Simulation summary

Q: What does HSE06 on r²SCAN geometries give for an O atom (bonded to 4 In; 3.90 Å from the defect) at interstitial H (charge +1; as a hydroxyl; nearest metals Ga at 2.4 Å, In at 2.6 Å, In at 2.9 Å, In at 3.1 Å and In at 3.3 Å) in amorphous In-Ga-Zn-O (In:Ga:Zn = 10:1:1) (remark: such values missed their lab check; a learned potential made the glass; includes a lasting rearrangement of the glass)?
A: The ¹⁷O NMR quadrupolar coupling parameter C_Q is 2.08 MHz.